{"compound": "AlB2-type HfB2", "system": "-1.6% [0001] uniaxial strain", "method": "r2SCAN", "lattice parameter a [Å]": 3.144, "cell length c [Å]": 3.422, "density [g/cm³]": 11.35, "average distance from each atom to its closest neighbor [Å]": 2.041, "shortest center-to-vertex distance in the Hf coordination polyhedron [Å]": 2.494, "longest Hf bond length in the first coordination shell [Å]": 2.494, "lab value": "unstrained HfB2 (hexagonal, P6/mmm): a = 3.141 Å, density = 11.2 g/cm³ (theoretical density)"}
{"compound": "Mn3Co20C6", "space_group": "Fm-3m", "method": "PBE", "lattice parameter a [Å]": 10.33}
{"compound": "PbZnSSe", "space_group": "P3m1", "method": "rev-vdW-DF2", "lattice parameter a [Å]": 3.929, "cell length c [Å]": 7.320, "density [g/cm³]": 6.509, "average distance from each atom to its closest neighbor [Å]": 2.610, "shortest center-to-vertex distance in the Se coordination polyhedron [Å]": 2.844, "longest Se bond length in the first coordination shell [Å]": 3.152}
{"compound": "MgZn7O8", "space_group": "Cm", "system": "+2% uniaxial strain along [100]", "method": "PBEsol", "lattice parameter a [Å]": 22.02, "b-axis length [Å]": 3.226, "cell length c [Å]": 5.583, "density [g/cm³]": 5.306, "average distance from each atom to its closest neighbor [Å]": 1.975, "shortest center-to-vertex distance in the Mg coordination polyhedron [Å]": 1.963}
{"compound": "PrFe3Ni", "space_group": "Pnma", "method": "PBE", "lattice parameter a [Å]": 7.823, "b-axis length [Å]": 4.029, "cell length c [Å]": 10.27}
{"compound": "Pb3STe2", "space_group": "I4/mmm", "system": "biaxial ε∥ = +0.8%, (001) plane", "method": "r2SCAN", "lattice parameter a [Å]": 4.550, "cell length c [Å]": 19.00, "density [g/cm³]": 7.675, "average distance from each atom to its closest neighbor [Å]": 3.077, "shortest center-to-vertex distance in the S coordination polyhedron [Å]": 2.952, "longest S bond length in the first coordination shell [Å]": 3.217}
{"compound": "Ta2S5", "space_group": "I4/mmm", "method": "PBE", "lattice parameter a [Å]": 6.502, "cell length c [Å]": 11.38, "density [g/cm³]": 3.603, "average distance from each atom to its closest neighbor [Å]": 2.332}
{"compound": "wurtzite ZnTe", "system": "at 4 gigapascals", "method": "PBEsol", "lattice parameter a [Å]": 4.182, "cell length c [Å]": 6.899, "density [g/cm³]": 6.134, "average distance from each atom to its closest neighbor [Å]": 2.569, "shortest center-to-vertex distance in the Zn coordination polyhedron [Å]": 2.569, "longest Zn bond length in the first coordination shell [Å]": 2.572, "lab value": "ZnTe (F-43m) at ambient pressure: density = 5.51 g/cm³ (300 K); ZnTe (wurtzite, P63mc) at ambient pressure: a = 4.31, c = 7.09 Å (298 K)"}
{"compound": "Ga3PAs2", "space_group": "Cm", "system": "-1% uniaxial strain along [010]", "method": "PBE", "lattice parameter a [Å]": 6.954, "b-axis length [Å]": 11.89, "cell length c [Å]": 6.955, "density [g/cm³]": 4.782, "average distance from each atom to its closest neighbor [Å]": 2.423, "shortest center-to-vertex distance in the As coordination polyhedron [Å]": 2.453}
{"compound": "Li2Sn2O5", "space_group": "Ccc2", "system": "+1.5% uniaxial strain along [010]", "method": "PBEsol", "lattice parameter a [Å]": 6.190, "b-axis length [Å]": 16.88, "cell length c [Å]": 5.208, "density [g/cm³]": 4.045, "average distance from each atom to its closest neighbor [Å]": 1.938, "shortest center-to-vertex distance in the Sn coordination polyhedron [Å]": 1.912}
{"compound": "TiSiS2", "space_group": "Pmm2", "method": "rev-vdW-DF2", "lattice parameter a [Å]": 3.302, "b-axis length [Å]": 3.355, "cell length c [Å]": 6.327, "density [g/cm³]": 3.318, "average distance from each atom to its closest neighbor [Å]": 2.470}
{"compound": "CsCl-type CoSi", "space_group": "Pm-3m", "system": "+1.2% biaxial strain in the (111) plane", "method": "PBE", "lattice parameter a [Å]": 2.796, "density [g/cm³]": 6.615, "average distance from each atom to its closest neighbor [Å]": 2.383, "shortest center-to-vertex distance in the Si coordination polyhedron [Å]": 2.383, "longest Si bond length in the first coordination shell [Å]": 2.434, "εzz (z normal to the (111) plane) [%]": -1.177, "lab value": "unstrained CoSi (FeSi type, P213): density = 6.506 g/cm³"}
{"compound": "FeCoB2", "space_group": "I-4m2", "method": "PBEsol", "lattice parameter a [Å]": 2.909, "cell length c [Å]": 14.57, "density [g/cm³]": 7.346, "average distance from each atom to its closest neighbor [Å]": 1.942, "shortest center-to-vertex distance in the B coordination polyhedron [Å]": 1.797, "longest B bond length in the first coordination shell [Å]": 1.797}
{"compound": "Cu2Ga3Al3", "space_group": "P-4m2", "system": "at 5 gigapascals", "method": "PBEsol", "lattice parameter a [Å]": 3.835, "cell length c [Å]": 7.792, "density [g/cm³]": 6.046, "average distance from each atom to its closest neighbor [Å]": 2.712, "shortest center-to-vertex distance in the Al coordination polyhedron [Å]": 2.712, "longest Al bond length in the first coordination shell [Å]": 2.736}
{"compound": "CdMnGeO4", "space_group": "Imma", "method": "PBEsol", "lattice parameter a [Å]": 6.020, "b-axis length [Å]": 6.151, "cell length c [Å]": 9.016, "density [g/cm³]": 6.048, "average distance from each atom to its closest neighbor [Å]": 1.978, "shortest center-to-vertex distance in the O coordination polyhedron [Å]": 1.870}
{"compound": "MgCd2Te3", "space_group": "P3m1", "system": "+2.4% [11-20] uniaxial strain", "method": "PBEsol", "lattice parameter a [Å]": 4.574, "cell length c [Å]": 22.26, "density [g/cm³]": 5.118, "average distance from each atom to its closest neighbor [Å]": 2.801, "shortest center-to-vertex distance in the Mg coordination polyhedron [Å]": 2.790, "longest Mg bond length in the first coordination shell [Å]": 2.802}
{"compound": "tavorite VPO4F", "method": "PBE+U", "lattice parameter a [Å]": 7.224, "b-axis length [Å]": 7.403, "cell length c [Å]": 7.294, "cell angle beta (conventional cell) [°]": 117.7}
{"compound": "Ge5S4Se6", "space_group": "P-3m1", "system": "+1.2% biaxial strain in the (0001) plane", "method": "rev-vdW-DF2", "lattice parameter a [Å]": 3.586, "cell length c [Å]": 29.54, "density [g/cm³]": 4.872, "average distance from each atom to its closest neighbor [Å]": 2.533, "shortest center-to-vertex distance in the S coordination polyhedron [Å]": 2.480, "longest S bond length in the first coordination shell [Å]": 2.489}
{"compound": "ZrSn2S6", "system": "2D sheet", "method": "PBE", "lattice parameter a [Å]": 3.689, "b-axis length [Å]": 19.34, "average distance from each atom to its closest neighbor [Å]": 2.582, "thickness excluding van der Waals radii [Å]": 2.977, "shortest center-to-vertex distance in the Zr coordination polyhedron [Å]": 2.576, "longest Zr bond length in the first coordination shell [Å]": 2.628}
{"compound": "GdEuB12", "space_group": "Fm-3m", "method": "PBE+U", "lattice parameter a [Å]": 8.281}
{"compound": "CaFeGa4", "space_group": "Pmma", "method": "PBE", "lattice parameter a [Å]": 7.702, "b-axis length [Å]": 3.990, "cell length c [Å]": 6.973}
{"compound": "Ni6Sn4C", "space_group": "P63/mmc", "method": "PBE", "lattice parameter a [Å]": 5.409, "cell length c [Å]": 12.97}
{"compound": "zincblende GeC", "system": "+1.2% [111] uniaxial strain", "method": "PBE", "lattice parameter a [Å]": 4.622, "density [g/cm³]": 5.694, "average distance from each atom to its closest neighbor [Å]": 1.998, "shortest center-to-vertex distance in the C coordination polyhedron [Å]": 1.998, "longest C bond length in the first coordination shell [Å]": 2.013, "average transverse strain [%]": -0.117}
{"compound": "CaZnO2", "space_group": "P3m1", "system": "biaxial ε∥ = +2%, (0001) plane", "method": "PBEsol", "lattice parameter a [Å]": 3.290, "cell length c [Å]": 15.10, "density [g/cm³]": 4.839, "average distance from each atom to its closest neighbor [Å]": 2.258, "shortest center-to-vertex distance in the O coordination polyhedron [Å]": 2.215, "longest O bond length in the first coordination shell [Å]": 2.360}